DFT results

non-crystalline InGaZnO4, Zn atom (bonded to 4 O; 3.64 Å from the defect) at an O vacancy holding two H (charge 0; as two H on metals; the missing O was bonded to 2 In, 1 Ga and 1 Zn; nearest metals Ga at 2.1 Å, In at 2.2 Å, Zn at 2.3 Å, In at 2.5 Å and Zn at 3.2 Å) | LAK on r²SCAN geometries (remark: such values missed their lab check; a learned potential made the glass) | C_Q (e²qQ/h) of ⁶⁷Zn -21.8 MHz